| compound | space group | system | method | result |
|---|---|---|---|---|
| ordered Cd0.5Zn0.5SnO3 | No. 146 | +1% (0001) biaxial strain, out-of-plane dimension fixed | DFT (PBEsol) | average nearest-neighbor distance 2.078 Å; smallest first-neighbour distance of oxygen 2.056 Å; first-shell O bond distance (max.) 2.328 Å |
| C1 N2 Ti3 | No. 164 | +1.5% (11-20) biaxial strain, out-of-plane dimension fixed | DFT (PBE) | average nearest-neighbor distance 2.142 Å; smallest first-neighbour distance of nitrogen 2.137 Å; first-shell N bond distance (max.) 2.200 Å |